In₂SiTe (space group I4̄2d) / the relaxation of a second structure type (r²SCAN) / DFT band gap change on transformation to the α-NaFeO₂-type structure: -0.79 eV / volume change on transformation to the α-NaFeO₂-type structure: -19.8 %
Hf₃Ni₄As₄ (space group Immm), double counting: fixed, bands: pbesol, kelvin: 600 / PBEsol+DMFT at 600 K with a fixed double counting, paramagnetic / energy gap from paramagnetic DMFT: 0.0 eV / DMFT mass renormalization: 1.12 / DMFT electronic specific heat coefficient per formula unit: 10.9 mJ/(mol K²) / largest long-lived local moment along one axis in paramagnetic DMFT: 0.04 Bohr magnetons / max. local √⟨m_z²⟩ (DMFT): 0.97 Bohr magnetons